formula & space group & case & theory & remark & result \\
\hline
gaseous InCl2(hfac) & - & name: dichloro(hexafluoroacetylacetonato)indium & binary-encounter-Bethe (BEB) theory on Hartree-Fock orbitals with an ωB97M-V threshold & this method missed its lab check & peak electron-impact total ionization cross section (TICS) 23.0 Å² \\
the reaction Rh(CH2CHCH2)(CO)2* → Rh(CH2CHCH2)(CO)* + CO* on Rh(111) precovered with 7.9 O per nm² & - & 1.01 nm² cell & RPBE//rev-vdW-DF2 & the layer rearranges into a higher form than its reference, and a lower one may exist; the saddle has no imaginary mode on a rigid slab; the search may have missed a lower arrangement of the layer & forward activation barrier from the adsorbed reactant 0.45 eV \\
pristine monoclinic ZrO$_{2}$(-111) & - & Cl atom (bonded to Si, and to Zr of the surface; one of 3 alike) of intact adsorbed Si2Cl6, coverage = 0.75/nm2 & r2SCAN ΔSCF on r2SCAN+rVV10 geometries & its lab check passed, but had no case like this; at best metastable, as a reacted form is lower & Cl 2p3/2 binding energy (referenced to the vacuum level of the adsorbate-free surface, calibrated to one measured line) 204.62 eV \\
the gas-phase protolysis Ru(CH3)Cp(CO)2 + CH3OH → Ru(CH3O)Cp(CO)2 + CH4 & - & - & ωB97X-D3(BJ) & - & S(TS) − ΣS(isolated starting reactants) at 298 K and 1 bar for step 1 of 2 on the singlet path -167.0 J/(mol K); zero-point vibrational energy (ZPVE) of the transition state relative to the separated reactants for singlet step 1 of 2 -8.7 kJ/mol \\
Zr(CH3O)(MeCp)2 adsorbed on Si-terminated ZrSi2(021) (axes c < a < b) & - & - & rev-vdW-DF2 & - & intramolecular C–O bond length of the adsorbed species 1.43 Å \\
H-passivated Si(100)-2×1 surface made up of H–Si–Si–H dimers & - & band of the Si-Cl stretch of Cl bonded to Si (one mode per cell) at the reacting site after the step Si-H* + HfCl4 → Si-Cl* + HfHCl3, in-plane cell area of 1.2 nm² & r2SCAN+rVV10 & the product may have lower forms & average interatomic distance in the bonds that stretch 2.083 Å; longitudinal interatomic force constant (Cartesian IFC) of the bond 13.2 eV/Å² \\
ScAl7N8 & Cm & B on N's site, an ordered alloy, on the 2a site with 4 Al neighbours at a mean 1.94 Å & HSE06 & an unsure finite-size correction; a charge may not be stable; the host's gap may be too narrow & transition level (+5/+6) above E$_{v}$ 0.87 eV; transition level (+5/+6) below E$_{c}$ 4.48 eV \\
single In adatom on clean AlN(10-10) & - & - & PBEsol & the same calculation in r2SCAN+rVV10 missed its lab check on metal adatoms & adatom adsorption energy E$_{ads}$ (gas-phase atom as zero, negative if bound) -2.052 eV \\